At the BEEF-vdW level, an intermetallic Sc₃CoZn₂(1 1 0) slab (space group P4/mmm) (film 9.0 angstroms in thickness) shows a magnetic moment per atom of 0.01 Bohr magnetons per atom.
According to r²SCAN, the (10-10) surface of TiPo (space group P63/mmc) (9.7 Å film) has a mean NN distance of 2.759 Å, a slab thickness d between the centres of the outermost atoms of 8.592 Å and a smallest interatomic separation of 2.678 Å.
According to PBEsol, the iridium gallium germanide IrGaGe₂ (space group Cmcm) has an electronic DOS in a window of about ±0.2 eV centered on the Fermi energy of 0.216 states/eV per atom, a polycrystalline shear modulus in the Voigt-Reuss-Hill approximation of 63.75 GPa, a VRH Young's modulus of 166.2 GPa, a ν_VRH of 0.304, a vL (polycrystal) of 4.676 km s⁻¹ and a vt (polycrystal) of 2.483 km s⁻¹.
According to r²SCAN, a neutral Co vacancy (next to 8 Co, 2 Pt and 2 Rh) in RhCo6Pt (space group P4/mmm) (32-atom cell, from the pure elements) has a ΔEf of 1.66 eV.